Calculated properties

| crystal | space group | case | method | result |
|---|---|---|---|---|
| IrTe2 | Pa-3 | - | DFT-r2SCAN | net magnetic moment 0.00 μB/atom |
| tungsten iron gallium antimonide (W<sub>2</sub>Fe<sub>2</sub>GaSb) | I-42d, no. 122 | - | r2SCAN+rVV10 | formation energy 0.20 eV/atom |
| Cs-Cu-Au compound CsCuAu<sub>4</sub> | Cmmm, no. 65 | (110) facet | DFT-r2SCAN | surface energy 0.53 J/m2 |
| Ag<sub>2</sub>CoGeO<sub>4</sub> | Pc, no. 7 | - | r2SCAN+U | bulk modulus 98 GPa |
| Zr-Ti-Ni compound ZrTiNi<sub>2</sub> | Amm2, no. 38 | - | DFT-r2SCAN | root-mean-square Fermi velocity 3.37 10⁵ m/s; plasma frequency along a 2.96 eV; plasma frequency along b 3.78 eV; plasma frequency along c 2.99 eV |
| Ag<sub>2</sub>Hg<sub>2</sub>SiSe<sub>2</sub>S<sub>3</sub> | C2, no. 5 | - | DFT-r2SCAN | volume 24.4 Å³/atom |
| Si<sub>39</sub>C<sub>41</sub> | P-4, no. 81 | neutral vacancy on the silicon sublattice, Si-rich | DFT-r2SCAN | formation energy 5.14 eV |
| Be<sub>24</sub>C<sub>9</sub>N<sub>4</sub> | I4/m, no. 87 | - | DFT-HSE06 | calculated band gap 2.48 eV |
| CdBON | R-3c, no. 167 | - | DFT-r2SCAN | net magnetic moment 0.00 μB/atom |
| barium copper ruthenium oxide (Ba<sub>2</sub>CuRuO<sub>6</sub>) | P4/mmm, no. 123 | - | DFT-r2SCAN | density 6.77 g/cm³; energy above competing phases 68 meV/atom; cohesive energy 4.98 eV/atom; states at Fermi level 0.48 per eV per atom |
| LaB3C3 | Pm-3n | - | G0W0 with spin-orbit coupling | calculated band gap 1.27 eV |
| mercury beryllium iodide (HgBe<sub>3</sub>I<sub>6</sub>) | R-3, no. 148 | - | r2SCAN+rVV10 | formation energy -0.50 eV/atom |